| formula | space group | system | method | result |
|---|---|---|---|---|
| FePd8 | #139 | on the lattice of FeCo8 | SOGGA | mean density of states in a window of roughly ±0.2 eV centred on EF 0.837 states/eV per atom; spin polarisation of the electronic states near the Fermi level -2.84 %; highest spin magnetic moment among all atomic sites 2.813 μB |
| NiAs-type IrSn | #194 | - | DFT-PBEsol | mean density of states in a window of roughly ±0.2 eV centred on EF 0.391 states/eV per atom; ⟨vF⟩ 7.799 10⁵ m/s; Hill-averaged shear modulus GH 59.48 GPa; polycrystalline Young's modulus (Hill) 160.2 GPa; stiffness matrix element C11 208.0 GPa; stiffness matrix element C12 148.1 GPa |